Simulation summary

Task: estimate the HSE06 result for a pair made of a S atom occupying a P lattice site and a Ga-site vacancy in zinc-blende gallium phosphide [F-43m] (charge 0, spin 1, about C3v symmetry, nucleus: P with 4 Ga at 2.36 to 2.38 Å, 3.93 Å from the atom with the most spin, mean of 6 alike) (remark: the isotropic part lacks core polarization).
Answer: smallest-magnitude principal value of the ³¹P hyperfine tensor 5.97 MHz, middle principal phosphorus-31 HFC value by magnitude 6.30 MHz and largest-magnitude eigenvalue of A(³¹P) 30.3 MHz